Computed values

Within dielectric-dependent range-separated hybrid r2SCAN, substitutional Ti on the W site in freestanding 2H-WTe2 monolayer (remark: such values missed their lab check) is found to have a (1−/2−) thermodynamic transition level above the valence band edge of 1.51 eV, a (1−/2−) thermodynamic transition level below the conduction band edge of 0.39 eV and a defect level ε(-1/-2) with respect to the vacuum level of -3.69 eV.
interstitial Bi in amorphous La2O3 (mean over cells' lowest sites) was studied in PBEsol on r2SCAN geometries (remark: not checked against measurements; a learned potential made the glass; this method may prefer other sites; charge or spin leaves the guest in some cells; a charge between them is left out, as it didn't stay on the guest), where its (5+/3+) thermodynamic transition level above the valence band edge equals 0.10 eV.
Within hybrid DFT (HSE06), Ag_{Hf} in ordered Hf0.5Zr0.5O2 [Pc, No. 7] (net spin 1 μB at charge 0 and 0 μB at charge -1) is found to have a (0/1−) thermodynamic transition level above the valence band edge of 1.16 eV and a (0/1−) thermodynamic transition level below the conduction band edge of 4.46 eV.
The As_{Si}–Zr_{Si} center in quartz (silicon(IV) oxide) [P3221, No. 154] (net spin 1 μB at charge 0 and 0 μB at charge -1) was studied in HISS (remark: one charge is never the lowest (negative U); this method missed its lab check), where its (0/1−) thermodynamic transition level above the valence band edge equals 4.33 eV and its (0/1−) thermodynamic transition level below the conduction band edge equals 4.64 eV.